Relaxed structures from a DFT study of an As vacancy near the interface of pseudomorphic In0.5Al0.5As on In0.5Ga0.5As(001)

They can include metastable forms and reference structures, such as a clean host or a free molecule. Learned potentials proposed many of the starting structures, and made any amorphous part.

A periodic cell (Al24As95Ga24In48, net moment 1 μB), relaxed in HSE06:
191
Lattice="11.8138 0 0 0 11.8138 0 0 0 35.1779" pbc="T T T"
As 4.302 1.508 0.681
As 10.207 1.504 0.661
As 1.577 4.47 0.663
As 7.495 4.475 0.672
As 4.308 7.428 0.657
As 10.207 7.403 0.675
As 1.594 10.389 0.668
As 7.492 10.381 0.664
In 5.898 0.029 2.149
In 11.803 0.036 2.144
Ga 2.938 2.988 2.139
Ga 8.853 2.985 2.136
In 5.898 5.95 2.139
Ga 2.947 8.896 2.136
Ga 8.848 8.892 2.135
In 11.805 5.936 2.152
As 1.583 1.508 3.614
As 7.493 1.507 3.61
As 10.22 4.447 3.615
As 4.312 4.458 3.605
As 1.587 7.416 3.61
As 7.492 7.416 3.614
As 4.314 10.356 3.615
As 10.22 10.357 3.608
Ga 2.948 0.021 5.076
Ga 8.856 0.02 5.074
In 5.9 2.978 5.085
In 11.808 2.974 5.095
Ga 2.95 5.929 5.075
Ga 8.856 5.927 5.076
In 5.902 8.881 5.095
In 11.808 8.882 5.089
As 4.319 1.485 6.551
As 10.224 1.482 6.555
As 7.497 4.45 6.553
As 1.592 4.452 6.553
As 4.317 7.39 6.555
As 10.226 7.39 6.553
As 1.591 10.357 6.554
As 7.499 10.358 6.554
In 0 0.009 8.034
In 5.906 0.01 8.033
Ga 2.954 2.962 8.017
Ga 8.86 2.961 8.018
In 0 5.917 8.034
In 5.907 5.915 8.034
Ga 2.953 8.868 8.019
Ga 8.861 8.869 8.018
As 1.596 1.485 9.495
As 7.503 1.485 9.497
As 4.323 4.424 9.496
As 10.23 4.424 9.495
As 1.596 7.391 9.497
As 7.503 7.392 9.496
As 4.324 10.331 9.495
As 10.23 10.331 9.496
In 0.005 2.95 10.977
In 5.911 2.95 10.976
Ga 2.959 5.902 10.961
Ga 8.865 5.903 10.959
In 0.004 8.857 10.976
In 5.911 8.856 10.978
Ga 2.958 11.809 10.959
Ga 8.866 11.81 10.96
As 4.328 1.457 12.436
As 10.235 1.458 12.439
As 1.602 4.425 12.44
As 7.507 4.427 12.438
As 4.329 7.363 12.441
As 10.234 7.366 12.437
As 1.6 10.334 12.438
As 7.508 10.333 12.439
Ga 2.966 2.934 13.902
Ga 8.87 2.938 13.9
In 0.009 5.893 13.918
In 5.916 5.888 13.924
Ga 2.962 8.844 13.901
Ga 8.871 8.844 13.902
In 0.009 11.798 13.921
In 5.916 11.799 13.918
As 1.607 1.46 15.382
As 7.512 1.463 15.378
As 4.336 4.389 15.385
As 10.239 4.4 15.377
As 1.603 7.37 15.379
As 7.514 7.369 15.381
As 4.332 10.305 15.378
As 10.24 10.304 15.383
Ga 2.966 5.875 16.835
Ga 8.878 5.88 16.843
Ga 2.97 11.783 16.843
Ga 8.873 11.788 16.839
In 0.016 2.929 16.859
In 5.926 2.917 16.876
In 0.014 8.832 16.869
In 5.919 8.833 16.86
As 4.335 1.421 18.335
As 10.239 1.44 18.316
As 1.61 4.407 18.322
As 7.527 4.405 18.327
As 4.332 7.334 18.313
As 10.242 7.338 18.331
As 1.619 10.306 18.33
As 7.517 10.312 18.32
Al 2.975 2.921 19.773
Al 8.893 2.922 19.783
In 0.019 5.865 19.819
In 5.922 5.867 19.8
Al 2.975 8.802 19.779
Al 8.872 8.823 19.774
In 5.917 11.749 19.823
In 0.018 11.783 19.792
As 1.627 1.448 21.244
As 7.524 1.452 21.239
As 10.238 10.286 21.239
As 4.322 4.385 21.257
As 10.247 4.376 21.288
As 1.638 7.336 21.278
As 7.522 7.35 21.255
As 4.342 10.219 21.28
In 5.939 2.927 22.723
Al 8.863 5.869 22.721
In 0.02 8.816 22.717
Al 2.973 11.744 22.672
Al 8.879 11.776 22.681
In 0.071 2.921 22.763
Al 2.993 5.856 22.758
In 5.912 8.729 22.807
As 4.344 1.386 24.122
As 10.232 1.436 24.15
As 7.481 4.434 24.206
As 10.242 7.335 24.179
As 1.622 10.301 24.17
As 7.532 10.295 24.15
As 1.706 4.367 24.272
As 4.359 7.21 24.336
Al 8.849 2.914 25.585
In 0.006 5.83 25.641
Al 3.006 8.846 25.627
Al 8.869 8.829 25.618
In 0.001 11.777 25.621
In 5.959 11.783 25.616
Al 3.082 2.804 25.695
In 5.857 5.637 25.966
As 1.569 1.456 27.09
As 7.42 1.568 27.078
As 10.163 4.424 27.08
As 1.557 7.423 27.069
As 7.505 7.391 27.087
As 4.305 10.359 27.088
As 10.159 10.368 27.076
In 5.535 3.326 27.932
Al 8.801 0.078 28.525
In 11.779 2.966 28.507
In 5.936 8.91 28.519
Al 2.955 0.045 28.555
Al 8.813 5.918 28.567
In 11.758 8.928 28.567
Al 2.692 6.263 28.854
As 4.337 1.677 29.814
As 7.348 4.379 29.831
As 10.192 1.509 29.997
As 1.565 4.455 29.997
As 10.19 7.406 30.009
As 1.588 10.383 30.009
As 7.488 10.405 30.006
As 4.362 7.482 30.085
In 5.876 0.163 31.36
Al 2.985 2.989 31.425
Al 8.77 3.013 31.368
In 11.794 0.046 31.473
In 5.951 5.871 31.453
In 11.779 5.964 31.503
Al 8.841 8.907 31.456
Al 2.94 8.952 31.504
As 1.597 1.541 32.9
As 7.489 1.54 32.904
As 10.158 4.446 32.887
As 4.297 4.464 32.923
As 1.594 7.437 32.937
As 7.487 7.426 32.913
As 10.202 10.368 32.928
As 4.322 10.458 32.888
Al 8.838 0.045 34.366
Al 2.941 0.062 34.376
In 5.894 2.991 34.397
In 11.787 2.998 34.368
Al 2.947 5.944 34.386
Al 8.845 5.947 34.372
In 5.888 8.928 34.359
In 11.797 8.903 34.41

A periodic cell (Al24As95Ga24In48, charge +1), relaxed in HSE06:
191
Lattice="11.8138 0 0 0 11.8138 0 0 0 35.1779" pbc="T T T"
As 4.313 1.509 0.689
As 10.221 1.506 0.666
As 1.596 4.48 0.677
As 7.507 4.478 0.68
As 4.318 7.433 0.66
As 10.219 7.406 0.685
As 1.606 10.394 0.672
As 7.506 10.39 0.678
Ga 8.864 2.985 2.146
In 5.905 5.952 2.149
Ga 2.955 8.898 2.145
Ga 8.858 8.893 2.148
In 5.907 0.032 2.165
In 11.813 0.035 2.154
Ga 2.951 2.991 2.152
In 0 5.937 2.166
As 1.591 1.511 3.617
As 7.503 1.511 3.616
As 10.227 4.448 3.62
As 4.322 4.46 3.611
As 1.596 7.42 3.614
As 7.499 7.418 3.618
As 4.321 10.357 3.619
As 10.228 10.358 3.614
Ga 2.952 0.021 5.081
Ga 8.862 0.021 5.08
In -0.001 2.972 5.101
In 5.906 2.978 5.092
Ga 2.955 5.931 5.081
Ga 8.86 5.926 5.081
In 0 8.882 5.096
In 5.906 8.88 5.1
As 4.321 1.486 6.551
As 10.227 1.482 6.556
As 1.595 4.453 6.554
As 7.5 4.451 6.555
As 4.32 7.39 6.557
As 10.228 7.39 6.553
As 1.594 10.358 6.555
As 7.502 10.358 6.554
In -0.001 0.006 8.034
In 5.906 0.008 8.032
Ga 2.954 2.961 8.016
Ga 8.86 2.96 8.018
In -0.001 5.914 8.034
In 5.906 5.913 8.035
Ga 2.953 8.867 8.018
Ga 8.861 8.867 8.017
As 1.594 1.484 9.492
As 7.5 1.483 9.493
As 4.32 4.423 9.493
As 10.227 4.423 9.493
As 1.594 7.39 9.494
As 7.5 7.391 9.493
As 4.321 10.33 9.493
As 10.227 10.33 9.493
In -0.001 2.946 10.97
In 5.906 2.946 10.97
Ga 2.954 5.899 10.954
Ga 8.86 5.9 10.953
In -0.001 8.853 10.97
In 5.906 8.852 10.972
Ga 2.953 11.807 10.953
Ga 8.86 11.806 10.954
As 4.32 1.455 12.43
As 10.228 1.455 12.433
As 1.594 4.422 12.432
As 7.499 4.423 12.432
As 4.321 7.36 12.435
As 10.227 7.363 12.431
As 1.593 10.33 12.432
As 7.501 10.33 12.432
Ga 2.954 2.93 13.889
Ga 8.859 2.933 13.889
In 5.906 5.882 13.913
In 11.813 5.887 13.904
Ga 2.952 8.839 13.889
Ga 8.861 8.839 13.89
In -0.001 11.791 13.909
In 5.905 11.793 13.905
As 1.595 1.456 15.371
As 7.499 1.457 15.369
As 4.321 4.385 15.376
As 10.227 4.396 15.367
As 1.591 7.364 15.369
As 7.502 7.364 15.371
As 4.32 10.302 15.367
As 10.227 10.3 15.373
In -0.001 2.922 16.839
Ga 2.951 5.87 16.819
Ga 8.864 5.874 16.824
In 5.906 8.828 16.841
In 11.811 8.823 16.85
Ga 2.954 11.776 16.824
Ga 8.856 11.779 16.822
In 5.905 2.908 16.855
As 4.32 1.409 18.325
As 10.22 1.435 18.302
As 1.593 4.398 18.31
As 7.504 4.399 18.307
As 4.314 7.333 18.298
As 10.223 7.335 18.32
As 1.602 10.299 18.313
As 7.503 10.302 18.311
Al 2.955 2.907 19.747
Al 8.858 2.908 19.753
In 0.002 5.861 19.792
In 5.91 5.871 19.771
Al 2.954 8.798 19.755
Al 8.853 8.814 19.764
In 5.9 11.735 19.806
In 11.806 11.767 19.763
As 1.607 1.43 21.225
As 7.505 1.437 21.231
As 4.305 4.382 21.226
As 10.192 4.387 21.25
As 10.216 10.281 21.232
As 1.616 7.337 21.259
As 7.5 7.344 21.253
As 4.332 10.196 21.272
Al 2.948 11.709 22.637
In 11.795 2.892 22.669
In 5.939 2.954 22.679
Al 2.999 5.87 22.705
Al 8.83 5.866 22.722
In 11.811 8.81 22.698
Al 8.852 11.758 22.676
In 5.892 8.706 22.815
As 4.357 1.363 24.075
As 10.217 1.415 24.143
As 1.578 4.429 24.16
As 7.46 4.42 24.219
As 10.211 7.342 24.169
As 1.615 10.278 24.161
As 7.496 10.295 24.161
As 4.353 7.159 24.35
Al 2.668 2.588 25.27
Al 8.846 2.901 25.573
Al 2.998 8.814 25.614
Al 8.826 8.806 25.618
In 11.789 11.736 25.602
In 11.762 5.858 25.665
In 5.939 11.777 25.655
In 5.795 5.523 26.007
As 1.553 1.464 27.087
As 7.456 1.54 27.085
As 10.14 4.415 27.085
As 7.454 7.333 27.074
As 1.561 7.403 27.07
As 4.299 10.326 27.084
As 10.157 10.332 27.079
In 5.805 3.349 28.179
Al 2.996 0.046 28.531
Al 8.829 0.054 28.536
In 11.766 2.995 28.525
In 5.947 8.894 28.529
Al 8.844 5.957 28.57
In 11.791 8.932 28.576
Al 2.706 6.25 28.856
As 4.359 1.688 29.806
As 10.213 1.497 30.002
As 1.575 4.452 30.002
As 7.462 4.461 29.955
As 10.217 7.424 30.017
As 1.614 10.411 29.998
As 7.498 10.396 30.005
As 4.364 7.481 30.089
In 5.892 0.157 31.368
Al 2.997 2.993 31.433
Al 8.832 2.991 31.427
In 0.003 0.045 31.492
In 5.941 5.91 31.514
In 11.794 5.967 31.518
Al 8.856 8.913 31.469
Al 2.952 8.964 31.505
As 1.618 1.545 32.905
As 7.499 1.535 32.914
As 4.303 4.458 32.937
As 10.193 4.451 32.916
As 1.608 7.449 32.936
As 7.509 7.444 32.937
As 10.217 10.37 32.934
As 4.336 10.461 32.89
Al 8.854 0.043 34.38
Al 2.957 0.064 34.386
In 0.003 2.998 34.397
In 5.909 2.99 34.417
Al 2.955 5.952 34.395
Al 8.86 5.95 34.392
In 5.901 8.941 34.383
In 11.81 8.904 34.425

A periodic cell (Al48As191Ga48In96, charge +1), relaxed in HSE06:
383
Lattice="11.8138 11.8138 0 -11.8138 11.8138 0 0 0 35.1779" pbc="T T T"
As -4.313 4.45 0.685
As 1.598 4.449 0.691
As -1.602 7.4 0.691
As 4.312 7.399 0.691
As -10.205 10.368 0.672
As -4.318 10.364 0.68
As 1.59 10.356 0.693
As 7.509 10.356 0.689
As -7.501 13.311 0.685
As -1.604 13.311 0.678
As 4.312 13.312 0.695
As 10.23 13.31 0.68
As -4.308 16.266 0.687
As 1.591 16.267 0.677
As -1.587 19.215 0.686
As 4.318 19.241 0.662
In 0.008 0.017 2.15
In -5.911 5.94 2.138
Ga -2.949 2.97 2.156
Ga 2.956 2.968 2.165
In -0.004 5.923 2.157
In 5.908 5.921 2.159
Ga -8.856 8.885 2.152
Ga -2.963 8.881 2.159
Ga 2.95 8.875 2.165
Ga 8.866 8.875 2.161
In -5.909 11.833 2.156
In -0.011 11.835 2.153
In 5.908 11.828 2.156
Ga -2.955 14.784 2.162
Ga 2.948 14.791 2.158
In 0.003 17.737 2.156
As -1.59 4.444 3.624
As 4.32 4.444 3.627
As -4.32 7.398 3.621
As 1.588 7.394 3.626
As 4.319 10.35 3.623
As -7.495 10.354 3.624
As -1.594 10.353 3.622
As 10.232 10.353 3.62
As -10.222 13.303 3.626
As -4.317 13.304 3.625
As 1.588 13.305 3.619
As 7.501 13.303 3.619
As -1.587 16.259 3.623
As 4.318 16.27 3.612
As -4.313 19.209 3.624
As 1.596 19.215 3.617
In -0.002 2.963 5.093
Ga -2.957 5.918 5.091
Ga 2.952 5.916 5.095
In -5.909 8.873 5.093
In -0.005 8.872 5.09
In 5.907 8.869 5.092
Ga -8.86 11.824 5.096
Ga -2.956 11.825 5.095
Ga 2.951 11.825 5.089
Ga 8.863 11.824 5.089
In -5.907 14.777 5.096
In -0.001 14.778 5.093
In 5.905 14.783 5.081
Ga -2.951 17.73 5.094
Ga 2.955 17.736 5.089
In 0.003 20.685 5.09
As -4.319 4.438 6.556
As 1.59 4.436 6.561
As -1.592 7.391 6.558
As 4.319 7.39 6.559
As -10.221 10.344 6.561
As -4.317 10.345 6.561
As 1.59 10.344 6.556
As 7.5 10.345 6.556
As -7.495 13.297 6.563
As -1.588 13.298 6.559
As 4.319 13.301 6.551
As 10.225 13.297 6.559
As -4.314 16.251 6.561
As 1.594 16.254 6.555
As -1.585 19.205 6.557
As 4.318 19.206 6.56
In -0.001 0.004 8.028
Ga -2.957 2.957 8.026
Ga 2.952 2.957 8.03
In -5.909 5.911 8.027
In -0.004 5.911 8.027
In 5.906 5.91 8.028
Ga -8.86 8.864 8.031
Ga -2.956 8.864 8.029
Ga 2.952 8.864 8.025
Ga 8.862 8.864 8.025
In -5.908 11.817 8.032
In -0.001 11.817 8.027
In 5.906 11.82 8.021
Ga -2.952 14.771 8.029
Ga 2.954 14.772 8.024
In 0.002 17.725 8.027
As -1.592 4.43 9.495
As 4.319 4.431 9.495
As -4.318 7.384 9.497
As 1.59 7.384 9.493
As -7.495 10.336 9.501
As -1.589 10.337 9.495
As 4.319 10.338 9.49
As 10.225 10.337 9.495
As -10.224 13.29 9.497
As -4.314 13.291 9.497
As 1.593 13.291 9.492
As 7.496 13.291 9.493
As -1.585 16.244 9.495
As 4.318 16.244 9.495
As -4.314 19.198 9.493
As 1.593 19.197 9.498
In -0.004 2.95 10.963
Ga -2.957 5.903 10.965
Ga 2.952 5.904 10.961
In -5.908 8.855 10.969
In -0.001 8.857 10.962
In 5.906 8.858 10.959
Ga -8.862 11.811 10.966
Ga -2.952 11.81 10.965
Ga 2.954 11.81 10.959
Ga 8.858 11.81 10.961
In -5.907 14.764 10.963
In 0.002 14.763 10.963
In 5.905 14.763 10.963
Ga -2.952 17.718 10.961
Ga 2.954 17.716 10.966
In -0.001 20.671 10.963
As -4.319 4.423 12.434
As 1.59 4.425 12.43
As -1.589 7.377 12.431
As 4.319 7.377 12.428
As -10.224 10.33 12.435
As -4.314 10.33 12.435
As 1.592 10.331 12.429
As 7.497 10.33 12.43
As -7.495 13.285 12.432
As -1.585 13.283 12.433
As 4.318 13.282 12.43
As 10.222 13.283 12.432
As -4.314 16.237 12.43
As 1.594 16.234 12.435
As -1.588 19.191 12.431
As 4.319 19.187 12.44
In -0.002 5.897 13.898
Ga -2.951 8.85 13.901
Ga 2.954 8.85 13.895
In -5.907 11.805 13.898
In 0.003 11.803 13.9
In 5.904 11.802 13.897
Ga -8.862 14.759 13.895
Ga -2.952 14.758 13.897
Ga 2.955 14.752 13.901
Ga 8.856 14.756 13.9
In -5.907 17.711 13.894
In -0.001 17.71 13.898
In 5.905 17.705 13.91
Ga -2.956 20.663 13.896
Ga 2.951 20.663 13.902
In -0.005 23.617 13.9
As -1.59 4.417 15.366
As 4.319 4.417 15.364
As -4.313 7.371 15.372
As 1.592 7.372 15.365
As -7.495 10.325 15.367
As -1.582 10.322 15.371
As 4.319 10.32 15.367
As 10.22 10.321 15.369
As -10.226 13.281 15.365
As -4.313 13.279 15.366
As 1.596 13.273 15.374
As 7.493 13.276 15.369
As -1.587 16.23 15.368
As 4.318 16.218 15.378
As -4.317 19.184 15.365
As 1.587 19.183 15.371
In -0.004 2.938 16.834
Ga -2.95 5.891 16.835
Ga 2.956 5.893 16.825
In -5.906 8.847 16.835
In 0.008 8.844 16.841
In 5.905 8.841 16.834
Ga -8.864 11.8 16.826
Ga -2.948 11.8 16.829
Ga 2.958 11.79 16.838
Ga 8.851 11.794 16.832
In -5.905 14.754 16.831
In 0.002 14.751 16.834
Ga -2.955 17.705 16.829
Ga 2.948 17.697 16.832
In -0.01 20.653 16.838
In 5.903 14.735 16.852
As -4.313 4.411 18.306
As 1.597 4.412 18.3
As -1.584 7.365 18.311
As 4.313 7.364 18.305
As -10.224 10.319 18.297
As -4.305 10.319 18.302
As 1.608 10.307 18.319
As 7.496 10.311 18.31
As 4.318 13.248 18.329
As -7.502 13.276 18.299
As -1.588 13.273 18.305
As 10.212 13.275 18.299
As -4.309 16.222 18.304
As 1.591 16.221 18.313
As -1.604 19.178 18.312
As 4.312 19.176 18.295
Al 2.943 20.642 19.745
In 0.018 5.889 19.773
Al -2.946 8.843 19.763
Al 2.965 8.829 19.785
In 5.896 11.749 19.805
In -5.903 11.799 19.755
In 0.01 11.795 19.764
Al -8.861 14.748 19.756
Al -2.946 14.749 19.764
Al 2.955 14.74 19.766
Al 8.851 14.741 19.762
In -5.904 17.701 19.762
In -0.016 17.693 19.775
In 5.905 17.703 19.765
Al -2.969 20.647 19.775
In -0.016 23.601 19.755
As -1.608 4.42 21.224
As 4.309 4.405 21.23
As -4.305 7.369 21.228
As -7.501 10.297 21.199
As -1.587 10.314 21.23
As 10.204 10.314 21.231
As -10.222 13.268 21.22
As -4.297 13.266 21.226
As 1.614 13.258 21.237
As 7.496 13.266 21.233
As 4.302 16.229 21.227
As 1.592 19.178 21.226
As 1.624 7.347 21.263
As 4.327 10.246 21.303
As -1.614 16.221 21.255
As -4.319 19.165 21.253
Al -8.875 11.75 22.639
In -0.038 2.91 22.665
Al -2.959 5.894 22.695
Al 3 5.882 22.723
In -5.905 8.844 22.689
In 0.017 8.844 22.693
Al -2.934 11.797 22.69
Al 2.965 11.776 22.704
Al 8.834 11.776 22.689
In 0.017 14.749 22.687
In 5.896 14.75 22.687
In -5.864 14.783 22.673
Al -2.979 17.695 22.727
Al 2.951 17.708 22.69
In -0.016 20.644 22.687
In 5.889 8.722 22.81
As -10.226 10.318 24.147
As -4.3 10.324 24.147
As -7.451 13.203 24.077
As -1.569 13.263 24.149
As -4.323 4.422 24.151
As 1.572 4.427 24.16
As -1.596 7.376 24.157
As 1.626 10.291 24.176
As 7.489 10.3 24.172
As 4.304 13.276 24.16
As 10.185 13.267 24.154
As -4.337 16.232 24.221
As 1.602 16.235 24.158
As -1.606 19.175 24.166
As 4.303 19.192 24.152
As 4.358 7.172 24.359
Al -9.124 14.428 25.298
In -0.052 5.878 25.646
Al 2.998 8.822 25.631
Al -2.954 8.857 25.62
In -5.865 11.794 25.648
In 0.029 11.797 25.62
In 5.9 11.8 25.62
Al -2.931 14.737 25.598
Al 8.824 14.747 25.608
Al 2.955 14.761 25.619
In 0.001 17.706 25.628
In 5.898 17.717 25.619
Al -2.984 20.625 25.625
Al 2.952 20.667 25.614
In -0.052 23.572 25.598
In -6.004 17.337 25.998
As -1.663 4.431 27.084
As -4.322 7.394 27.079
As 1.554 7.4 27.078
As -7.511 10.344 27.072
As 4.303 10.331 27.096
As 10.187 10.303 27.096
As -1.628 10.372 27.072
As -10.26 13.276 27.09
As 1.603 13.291 27.088
As 7.492 13.281 27.089
As -4.343 13.358 27.085
As -1.609 16.244 27.084
As 4.303 16.244 27.084
As -4.341 19.132 27.083
As 1.603 19.197 27.08
In -6.004 15.153 28.172
In -0.052 2.984 28.523
In -5.914 8.875 28.549
In 5.95 8.882 28.52
Al 8.86 11.818 28.549
Al -8.815 11.853 28.537
Al -2.985 11.864 28.543
In 0.001 14.783 28.541
In 5.898 14.771 28.549
Al 2.956 17.727 28.549
In 0.029 20.691 28.549
Al -2.99 5.927 28.56
In -0.052 8.917 28.571
Al 2.952 11.822 28.554
Al -2.931 17.752 28.57
Al 2.689 6.248 28.87
As -7.456 13.503 29.81
As -4.337 16.257 29.947
As -4.322 4.438 30.017
As 1.572 4.435 30.008
As -1.629 7.408 30.014
As -10.188 10.384 29.993
As -4.325 10.375 29.996
As 1.588 10.357 30.021
As 7.514 10.351 30.022
As -1.607 13.314 30.002
As 4.304 13.296 30.017
As 10.219 13.299 30.012
As 1.602 16.253 30.01
As -1.568 19.226 30.019
As 4.304 19.213 30.008
As 4.363 7.472 30.092
In -5.925 11.953 31.359
Al -8.813 14.794 31.446
Al -2.979 14.794 31.442
In 0.017 0.017 31.475
Al -2.958 2.967 31.473
In -5.917 5.925 31.482
In -0.038 5.951 31.503
Al -8.848 8.899 31.465
Al -2.98 8.899 31.479
Al 2.938 8.925 31.529
In -0.017 11.845 31.481
In 5.909 11.83 31.48
Al 2.951 14.78 31.479
In -5.864 17.706 31.495
In 0.017 17.739 31.481
Al -2.933 20.691 31.479
As -1.607 4.441 32.944
As 4.309 4.456 32.938
As -4.318 7.409 32.935
As 1.591 7.407 32.949
As -7.487 10.429 32.865
As -1.611 10.361 32.938
As 10.228 10.361 32.938
As -10.19 13.328 32.906
As -4.319 13.324 32.916
As 1.592 13.31 32.942
As 7.509 13.306 32.94
As -1.614 16.268 32.914
As 4.302 16.259 32.941
As -4.297 19.223 32.943
As 1.615 19.23 32.931
As 4.313 10.378 32.969
In 0.018 2.972 34.396
Al -2.963 5.934 34.406
Al 2.952 5.927 34.412
In -5.918 8.925 34.364
In -0.016 8.888 34.413
In 5.911 8.876 34.413
Al -8.848 11.846 34.383
Al -2.969 11.841 34.393
Al 2.943 11.846 34.423
Al 8.868 11.832 34.406
In -5.904 14.788 34.407
In -0.016 14.795 34.393
In 5.906 14.785 34.404
Al -2.946 17.74 34.404
Al 2.955 17.748 34.402
In 0.01 20.693 34.404
